Calculated properties

Calculations on the (30-1) surface of HfTa3N6 [P21/m] (slab: large) with r2SCAN meta-GGA yield a H adsorption energy (r2SCAN) of -0.675 eV. Calculations on the Ta$_{3}$Te$_{2}$ (001) surface [I4/mmm] with r2SCAN meta-GGA yield a H adsorption energy (r2SCAN) of 0.37 eV, a Cl adsorption energy (r2SCAN) of 0.05 eV and a r²SCAN adsorption energy difference ΔE_H* − ΔE_Cl* of 0.31 eV.